DFT results

* CoAu2Cu3Sn6 (P3m1), neutral Au vacancy (next to 1 Co, 1 Cu and 6 Sn), 36-atom cell, from the pure elements: r2SCAN+SOC (remark: doubtful: it includes the strain energy of another functional's geometry) formation enthalpy 1.24 eV
* Ti4WAl2C3 (R3m), neutral Al vacancy (next to 6 Al and 6 Ti), 40-atom cell, from the pure elements: MACE-MPA-0 (machine-learned potential) formation enthalpy 2.39 eV
* Rh2Ni5Al7 (No. 10), neutral Ni_Al center (site 4 of 4), 28-atom cell, from the pure elements: r²SCAN formation enthalpy 1.71 eV
* Cd5HgS4Te2 (No. 1), neutral V_S center (site 4 of 4), 24-atom cell, from the pure elements: r2SCAN+SOC (remark: doubtful: it includes the strain energy of another functional's geometry) formation enthalpy 1.61 eV